Simulation summary

| Compound | Space group | Case | Theory | Remark | Result |
|---|---|---|---|---|---|
| tetragonal ScZrCoZn | P4mm | - | MACE-MPA-0 (machine-learned potential) | - | V/N 17.2 Å³ per atom |
| monoclinic AlNbO4 | C2/m | +0.75% uniaxial strain along [010] | r²SCAN | - | E(ε) − E(0) 0.577 meV atom⁻¹; uniaxial stress (+ tensile, − compressive) 2.097 GPa |
| Hg3ZnS2Se2 | Cmm2 | -1% uniaxial strain along [100] | mBEEF | - | E(ε) − E(0) 1.982 meV atom⁻¹; uniaxial stress (+ tensile, − compressive) -0.753 GPa |
| trigonal AlPbSb | P3̄m1 | - | MACE-MPA-0 (machine-learned potential) | doubtful: it relaxed to a cell whose proportions differ from the given one's by over 8% | Voigt–Reuss–Hill shear modulus 8.49 GPa; Young's modulus (Voigt–Reuss–Hill average) 23.84 GPa; single-crystal elastic constant C11 57.27 GPa; single-crystal elastic constant C12 31.67 GPa; single-crystal elastic constant C13 35.25 GPa; single-crystal elastic constant C33 53.13 GPa |
| monoclinic Au₂C₂N₂SeS | Pm | - | PBEsol | - | electron band mass 1.21 m_0 |
| tetragonal V₃PdCu | I4mm | +3% biaxial strain in the (001) plane, other dimensions held | PBEsol | - | density of electronic states g(E) within roughly 0.2 eV on either side of the Fermi level 0.921 states/eV per atom; E(ε) − E(0) 28.41 meV atom⁻¹; average in-plane normal stress (+ tensile, − compressive) 11.21 GPa |
| MgTaCu4 | F-43m | - | LDA (VWN) | - | density of electronic states g(E) within roughly 0.2 eV on either side of the Fermi level 0.712 states/eV per atom |
| tetragonal HfTiRh₆ | P4/mmm | -2.4% biaxial strain in the (001) plane | r²SCAN | - | V/N 14.2 Å³ per atom |
| cubic VSi₄ | Im3̄m | - | PBEsol | - | νH 0.258; vL (polycrystal) 7.988 km s⁻¹; polycrystalline shear wave velocity 4.564 km s⁻¹; Debye temperature ΘD from the average sound velocity 600.1 K |
| Y2Hg2In | P4/mbm | - | PBEsol | - | V/N 24.7 Å³ per atom |
| monoclinic TiNbGaC | Pm | - | r²SCAN | - | volumetric mass density 6.597 g cm⁻³; nearest-neighbor distance averaged over all atoms 2.301 Å; cell length a 5.337 Å; unit cell dimension b 3.087 Å; lattice parameter c 7.031 Å; β (conventional cell) 104.8 deg |
| orthorhombic Rh₃Co₁₃ | Cmm2 | - | MACE-MPA-0 (machine-learned potential) | - | bulk modulus B 206 GPa |
| monoclinic TaNbVO₆ | Cm | spins parallel | WC | - | net magnetic moment μ 0.33 Bohr magnetons per atom |
| r-BN | R3m | +4.5% shear strain between [1-100] and [11-20] | GFN1-xTB (tight binding) | doubtful | electron band mass 1.09 m_0 |
| triclinic C₁₈H₁₂N₄ | P1̄ | - | rVV10 | - | calculated Eg^dir 1.433 eV |
| LiAgCu4Ga2S8 | Amm2 | at 10 GPa | PBEsol+DMFT | - | long-time d-shell moment in the paramagnet (maximum over sites) 0.029 Bohr magnetons; largest instantaneous d-shell magnetic moment 0.485 Bohr magnetons; m*/m_band 1.020 |